DFT results

Task: estimate the r2SCAN meta-GGA result for molybdenum nickel antimonide (MoNi12Sb3) (P4/mmm).
Answer: magnetisation 0.16 T and spin polarisation at Fermi level 7 %